Calculated properties

crystal  symmetry  case  theory  remark  result  experiment
Zr8Sn  I4/mmm  face: (0 0 1)  r2SCAN meta-GGA  -  mean surface energy of the equilibrium shape 1.59 J/m²; share of the equilibrium shape on its main form of face 41 %; flatness of the equilibrium shape 1; elongation of the equilibrium shape 1.03; sphericity of the equilibrium shape 0.94; formation energy of a 5 nm particle 0.135 eV per atom  -
AlAs (aluminum arsenide)  -  -  r²SCAN+rVV10  -  mean surface energy of the equilibrium shape 0.99 J/m²; share of the equilibrium shape on its main form of face 98 %; flatness of the equilibrium shape 1; elongation of the equilibrium shape 1; sphericity of the equilibrium shape 0.91; formation energy of a 5 nm particle -0.423 eV per atom  -
Na2Sr3YCuZn4Si5  R3m  -  r²SCAN+rVV10  -  mean surface energy of the equilibrium shape 0.48 J/m²; share of the equilibrium shape on its main form of face 71 %; flatness of the equilibrium shape 4.58; elongation of the equilibrium shape 1; sphericity of the equilibrium shape 0.63; formation energy of a 5 nm particle -0.308 eV per atom  -
RbSc2Hf2N5 (rubidium scandium hafnium nitride)  R-3m  -  r2SCAN meta-GGA  -  mean surface energy of the equilibrium shape 0.91 J/m²; share of the equilibrium shape on its main form of face 57 %; flatness of the equilibrium shape 2.17; elongation of the equilibrium shape 1; sphericity of the equilibrium shape 0.76; formation energy of a 5 nm particle -1.688 eV per atom  -
W-Sn-Bi compound W15Sn2Bi3  P4/mmm  -  r²SCAN+rVV10  -  mean surface energy of the equilibrium shape 0.81 J/m²; share of the equilibrium shape on its main form of face 79 %; flatness of the equilibrium shape 7.16; elongation of the equilibrium shape 1; sphericity of the equilibrium shape 0.52; formation energy of a 5 nm particle 0.303 eV per atom  -
Sc4MgCl (scandium magnesium chloride)  P-6m2  face: (0 0 1)  r²SCAN+rVV10  -  mean surface energy of the equilibrium shape 0.88 J/m²; share of the equilibrium shape on its main form of face 40 %; flatness of the equilibrium shape 1.87; elongation of the equilibrium shape 1; sphericity of the equilibrium shape 0.87; formation energy of a 5 nm particle -0.322 eV per atom  -
Ta2O5  P2/m  -  r2SCAN meta-GGA  -  mean surface energy of the equilibrium shape 0.89 J/m²; share of the equilibrium shape on its main form of face 36 %; flatness of the equilibrium shape 1.48; elongation of the equilibrium shape 1.64; sphericity of the equilibrium shape 0.85; formation energy of a 5 nm particle -2.954 eV per atom  -
BaCo2P2 (barium cobalt phosphide)  I4/mmm  face: (0 0 1)  r2SCAN meta-GGA  -  mean surface energy of the equilibrium shape 0.96 J/m²; flatness of the equilibrium shape 1.44; elongation of the equilibrium shape 1; formation energy of a 5 nm particle -0.719 eV per atom; share of the equilibrium shape on {001} 15 %  -
wurtzite MgTe  -  -  r²SCAN+rVV10  -  mean surface energy of the equilibrium shape 0.49 J/m²; flatness of the equilibrium shape 1; formation energy of a 5 nm particle -0.898 eV per atom  -
Hf4Ge6SbTe  Amm2  -  r²SCAN+rVV10  -  mean surface energy of the equilibrium shape 1.05 J/m²; share of the equilibrium shape on its main form of face 44 %; flatness of the equilibrium shape 2.07; elongation of the equilibrium shape 1.1; sphericity of the equilibrium shape 0.85; formation energy of a 5 nm particle -0.408 eV per atom  -
Na-La-Th compound NaLa2Th3  P-3m1  face: (0 0 1)  r2SCAN meta-GGA  -  mean surface energy of the equilibrium shape 0.64 J/m²; share of the equilibrium shape on its main form of face 46 %; flatness of the equilibrium shape 2.03; elongation of the equilibrium shape 1; sphericity of the equilibrium shape 0.83; formation energy of a 5 nm particle 0.230 eV per atom  -
HgTe4 (mercury telluride)  P3121  -  r²SCAN+rVV10  -  mean surface energy of the equilibrium shape 0.31 J/m²; share of the equilibrium shape on its main form of face 48 %; flatness of the equilibrium shape 1; elongation of the equilibrium shape 1.83; sphericity of the equilibrium shape 0.87; formation energy of a 5 nm particle 0.032 eV per atom  -
TiB3O6  P63/m  -  r2SCAN meta-GGA  -  mean surface energy of the equilibrium shape 0.60 J/m²; share of the equilibrium shape on its main form of face 75 %; flatness of the equilibrium shape 2.3; elongation of the equilibrium shape 1; sphericity of the equilibrium shape 0.82; formation energy of a 5 nm particle -2.611 eV per atom  -
Th2HfO6 (thorium hafnium oxide)  Immm  -  r²SCAN+rVV10  -  mean surface energy of the equilibrium shape 1.08 J/m²; share of the equilibrium shape on its main form of face 55 %; flatness of the equilibrium shape 1.06; elongation of the equilibrium shape 1.08; sphericity of the equilibrium shape 0.84; formation energy of a 5 nm particle -3.884 eV per atom  -
Sn  Ia-3  -  r²SCAN+rVV10  with most of the surface rearranged  mean surface energy of the equilibrium shape 0.62 J/m²; share of the equilibrium shape on its main form of face 50 %; flatness of the equilibrium shape 1; elongation of the equilibrium shape 1; sphericity of the equilibrium shape 0.97; formation energy of a 5 nm particle 0.228 eV per atom  Sn (I41/amd): mean surface energy = 0.685 J/m² (at the melting point)
Er3Zn4Si4 (erbium zinc silicide)  Fmm2  -  r2SCAN meta-GGA  -  mean surface energy of the equilibrium shape 1.00 J/m²; share of the equilibrium shape on its main form of face 45 %; flatness of the equilibrium shape 2.05; elongation of the equilibrium shape 1.04; sphericity of the equilibrium shape 0.86; formation energy of a 5 nm particle -0.358 eV per atom  -
Li2Si2O5  Pbcm  -  r2SCAN meta-GGA  -  mean surface energy of the equilibrium shape 0.60 J/m²; share of the equilibrium shape on its main form of face 42 %; flatness of the equilibrium shape 1.06; elongation of the equilibrium shape 2.73; sphericity of the equilibrium shape 0.75; formation energy of a 5 nm particle -2.764 eV per atom  -
Sc2(CN2)3  P63/mcm  -  r2SCAN meta-GGA  -  mean surface energy of the equilibrium shape 0.64 J/m²; share of the equilibrium shape on its main form of face 70 %; flatness of the equilibrium shape 1; elongation of the equilibrium shape 1.72; sphericity of the equilibrium shape 0.88; formation energy of a 5 nm particle -0.759 eV per atom  -
Mg7Nb2O6N3  P-3m1  -  r2SCAN meta-GGA  -  mean surface energy of the equilibrium shape 1.05 J/m²; share of the equilibrium shape on its main form of face 100 %; flatness of the equilibrium shape 1.01; elongation of the equilibrium shape 1; sphericity of the equilibrium shape 0.81; formation energy of a 5 nm particle -2.276 eV per atom  -
CuNiTe (copper nickel telluride)  P4/nmm  -  r2SCAN meta-GGA  with most of the surface rearranged  mean surface energy of the equilibrium shape 0.54 J/m²; flatness of the equilibrium shape 1.27; elongation of the equilibrium shape 1; formation energy of a 5 nm particle 0.021 eV per atom  -
LiHg2InTe4 (lithium mercury indium telluride)  I-42m  face: (0 0 1)  r²SCAN+rVV10  -  mean surface energy of the equilibrium shape 0.31 J/m²; share of the equilibrium shape on its main form of face 34 %; flatness of the equilibrium shape 1.37; elongation of the equilibrium shape 1; sphericity of the equilibrium shape 0.90; formation energy of a 5 nm particle -0.364 eV per atom  -
Hf7TeO16  P21  -  r2SCAN meta-GGA  -  mean surface energy of the equilibrium shape 0.71 J/m²; share of the equilibrium shape on its main form of face 62 %; flatness of the equilibrium shape 3.41  -
ZrS2 (zirconium sulfide)  C2/m  face: (1 0 0)  r²SCAN+rVV10  -  mean surface energy of the equilibrium shape 0.23 J/m²; share of the equilibrium shape on its main form of face 51 %; flatness of the equilibrium shape 2.59; elongation of the equilibrium shape 2.25; sphericity of the equilibrium shape 0.60; formation energy of a 5 nm particle -1.697 eV per atom  -
Ca3N2 (calcium nitride)  P-1  -  r2SCAN meta-GGA  with most of the surface rearranged  mean surface energy of the equilibrium shape 0.68 J/m²; share of the equilibrium shape on its main form of face 50 %; flatness of the equilibrium shape 2.04; elongation of the equilibrium shape 1.13; sphericity of the equilibrium shape 0.80; formation energy of a 5 nm particle -0.787 eV per atom  -
CsTa2V4Sb6 (cesium tantalum vanadium antimonide)  C2/m  -  r²SCAN+rVV10  -  mean surface energy of the equilibrium shape 0.58 J/m²; share of the equilibrium shape on its main form of face 56 %; flatness of the equilibrium shape 3.13; elongation of the equilibrium shape 1.02; sphericity of the equilibrium shape 0.74; formation energy of a 5 nm particle -0.170 eV per atom  -
4H-BaRuO3  P63/mmc  -  r2SCAN meta-GGA  -  mean surface energy of the equilibrium shape 1.07 J/m²; share of the equilibrium shape on its main form of face 36 %; flatness of the equilibrium shape 1; elongation of the equilibrium shape 1.23; sphericity of the equilibrium shape 0.96; formation energy of a 5 nm particle -1.933 eV per atom  -
RbScHf2Te6 (rubidium scandium hafnium telluride)  P-31m  -  r²SCAN+rVV10  -  mean surface energy of the equilibrium shape 0.33 J/m²; share of the equilibrium shape on its main form of face 39 %; flatness of the equilibrium shape 2.09; elongation of the equilibrium shape 1; sphericity of the equilibrium shape 0.86; formation energy of a 5 nm particle -1.057 eV per atom  -
Sc2SbTe  R-3m  -  r2SCAN meta-GGA  -  mean surface energy of the equilibrium shape 0.49 J/m²; share of the equilibrium shape on its main form of face 99 %; flatness of the equilibrium shape 1; elongation of the equilibrium shape 1; sphericity of the equilibrium shape 0.81; formation energy of a 5 nm particle -1.120 eV per atom  -
Hf4WC4N  I4/m  face: (0 0 1)  r²SCAN+rVV10  -  mean surface energy of the equilibrium shape 1.93 J/m²; share of the equilibrium shape on its main form of face 66 %; flatness of the equilibrium shape 1.04; elongation of the equilibrium shape 1; sphericity of the equilibrium shape 0.81; formation energy of a 5 nm particle -0.800 eV per atom  -
Zn3Ge7P6  I-43m  -  r2SCAN meta-GGA  -  mean surface energy of the equilibrium shape 0.98 J/m²; flatness of the equilibrium shape 1; elongation of the equilibrium shape 1; sphericity of the equilibrium shape 0.97; formation energy of a 5 nm particle -0.054 eV per atom  -
ThCN  C2/m  -  r2SCAN meta-GGA  -  mean surface energy of the equilibrium shape 0.90 J/m²; share of the equilibrium shape on its main form of face 63 %; flatness of the equilibrium shape 1.05; elongation of the equilibrium shape 1.36; sphericity of the equilibrium shape 0.82; formation energy of a 5 nm particle -0.998 eV per atom  -
Ni-Pd compound Ni7Pd2  Immm  -  r2SCAN meta-GGA  -  mean surface energy of the equilibrium shape 1.80 J/m²; flatness of the equilibrium shape 1.03; elongation of the equilibrium shape 1.07; sphericity of the equilibrium shape 0.91; formation energy of a 5 nm particle 0.211 eV per atom  -